Within PBEsol ΔSCF on r2SCAN geometries, As on Ga's site next to Te on As's site in zinc-blende GaAs (F-43m) (charge +1, atom: Ga with 3 As at 2.43 to 2.44 Å and 1 Te at 2.64 Å, 2.6 Å from the defect) (remark: such values missed their lab check, which had only other elements; one k-point can split like atoms by about 0.3 eV) is found to have a core-level Ga 2p binding-energy shift (relative to the perfect crystal) of 0.27 eV.
A Ga atom (with a share of the trapped electrons; neighbours O at 1.86, 1.87 and 2.00 Å; nearest metal Ga at 2.47 Å; 1.52 Å from the defect) at an O vacancy (charge 0; the missing O was bonded to 3 Ga; nearest metals Ga at 1.5 Å, Ga at 1.7 Å, Ga at 2.5 Å, Ga at 3.3 Å and Ga at 3.5 Å) in amorphous In-Ga-Zn oxide (In:Ga:Zn = 1:4:1) was studied in r2SCAN ΔSCF (remark: not checked against measurements; a learned potential made the glass), where its core-level Ga 2p binding-energy shift (relative to its element's mean in the defect-free film) equals -0.40 eV.
A Ga atom (neighbours O at 1.81, 1.83, 1.83 and 1.89 Å; nearest metal Ga at 3.04 Å) in amorphous mixed oxide of indium, gallium and zinc in the atomic proportions 1:2:1 (quenched structure 6, no defects) was studied in r2SCAN ΔSCF (remark: not checked against measurements; a learned potential made the glass), where its core-level Ga 2p binding-energy shift (relative to its element's mean in the defect-free film) equals 0.20 eV.
A metal with a share of the trapped electrons at an O vacancy (charge 0) in amorphous Ga-Zn-O with Ga:Zn = 1:2 was studied in LAK ΔSCF on r2SCAN geometries (remark: not checked against measurements; a learned potential made the glass; some sites include a lasting rearrangement of the glass), where its core-level Ga 2p binding-energy shift (relative to its element's mean in the defect-free film, mean over 27 sites where that is Ga) equals -0.36 eV, its core-level Ga 2p binding-energy shift (relative to its element's mean in the defect-free film, lowest of 27 sites where that is Ga) equals -1.10 eV, its core-level Ga 2p binding-energy shift (relative to its element's mean in the defect-free film, highest of 27 sites where that is Ga) equals 0.09 eV, its scatter (1σ) of the core-level Ga 2p binding-energy shift (over 27 sites where that is Ga) equals 0.29 eV, its core-level Ga 2p binding-energy shift (relative to its element's mean in the defect-free film, mean over the 24 sites where it's bonded to 3 O) equals -0.41 eV and its core-level Ga 2p binding-energy shift (relative to its element's mean in the defect-free film, mean over the 3 sites where it's bonded to 4 O) equals -0.01 eV.